Crystal  Symmetry  Case  Functional  Remark  E_surf [J m-2]
TiRuO4  P-421m  (100) surface, 9.3 Å film  LDA  doubtful: it includes the strain energy of another functional's geometry  1.7
trigonal TiZr2N3  P-3m1, No. 164  (10-10) facet, 10.9 Å thick film  PBEsol  -  2.9
monoclinic copper germanium sulfide  -  (010) facet, 5.7 Å thick film  MACE-MPA-0+D3(BJ) (machine-learned potential)  -  0.7
β-molybdenum disilicide  P6_222, No. 180  (0001) facet, 4.4 Å thick film  PBEsol  -  2.3
hexagonal PtSrAs  P6_3/mmc, No. 194  (11-20) facet, 8.6 Å thick film  PET-OMAD-S (machine-learned potential)  -  1.0
TiAl  P-6m2  (11-20) surface, 5.8 Å film  PET-OMAD-S (machine-learned potential)  -  1.7
monoclinic Zn2SO  Cm, No. 8  (010) facet, 10.4 Å thick film  PET-OMat-S+D3(BJ) (machine-learned potential)  -  0.7
LiBaBi  P-6m2  (11-20) surface, 7.3 Å film  PBE+rVV10L  doubtful: it includes the strain energy of another functional's geometry  0.7
orthorhombic Bi2Ca2Sr2O  Imm2, No. 44  (100) facet, 9.6 Å thick film  PET-OMat-S (machine-learned potential)  -  0.6
monoclinic CdPtHf4  C2/m, No. 12  (100) facet, 5.8 Å thick film  PBE  -  2.6
rhombohedral ordered Ga0.6Al0.4Sb  R3m, No. 160  (11-20) facet, 4.4 Å thick film  PET-MAD-S 1.6 (machine-learned potential)  -  0.5
Heusler MnRh2Sn  Fm-3m  (110) surface, 4.4 Å film  PBEsol  -  1.7
orthorhombic lead(II) chloride  -  (100) facet, 15.1 Å thick film  PET-MAD-S 1.6 (machine-learned potential)  -  0.5
HfTiSi2  Pmc21  (010) surface, 10.3 Å film  PET-OMat-S (machine-learned potential)  -  2.2
Pt2CdZn  P4/mmm  (110) surface, 6.1 Å film  PBEsol  -  1.6
NbCo6Ge6  P6/mmm  (10-11) surface, 7.5 Å film  PBEsol  -  1.8
rhombohedral Ti2CN  R-3m, No. 166  (10-10) facet, 5.2 Å thick film  r2SCAN  doubtful: it includes the strain energy of another functional's geometry  3.8
indium(III) antimonide  -  (110) facet, 7.0 Å thick film  LDA  doubtful: it includes the strain energy of another functional's geometry  0.6
hexagonal Ca3SSe2  P-6m2, No. 187  (11-20) facet, 8.2 Å thick film  PBE  -  0.7
B1 aluminum nitride  -  (001) facet, 10.1 Å thick film  r2SCAN+rVV10  -  1.8
LiNbO3-type magnesium metasilicate  -  (11-20) facet, 7.3 Å thick film  PBEsol+D3(BJ)  doubtful: it includes the strain energy of another functional's geometry  2.0
GaAlNP  P3m1  (11-20) surface, 5.3 Å film  PBEsol  -  0.7
tetragonal LiInO  P4/mmm, No. 123  (110) facet, 10.7 Å thick film  PBE  -  0.4
La2Ni2In  P4/mbm  (100) surface, 7.5 Å film  PBEsol  -  1.2
rhombohedral ordered Ga0.2Al0.8P  R3m, No. 160  (11-20) facet, 3.9 Å thick film  PBE+D4  doubtful: it includes the strain energy of another functional's geometry  1.0
orthorhombic ordered NiGe0.5Si0.5  Pmc2_1, No. 26  (010) facet, 11.5 Å thick film  PBE  -  1.9
tetragonal ordered CsCl0.2Br0.8  I4/m, No. 87  (100) facet, 16.9 Å thick film  PET-OMAD-S (machine-learned potential)  -  0.1
scheelite-type zirconium orthosilicate  -  (001) facet, 10.6 Å thick film  SevenNet-0 (machine-learned potential)  -  0.8
SrSi  Cmcm  (100) surface, 4.7 Å film  LDA  -  1.0
trigonal stannic oxide  P3_221, No. 154  (0001) facet, 6.3 Å thick film  PBE+D3  -  1.1
CuPt-type In0.5Al0.5P  -  (11-20) facet, 6.0 Å thick film  PBEsol  -  0.8
W2Mo3  C2/m  (100) surface, 7.0 Å film  PET-OMat-S (machine-learned potential)  -  3.2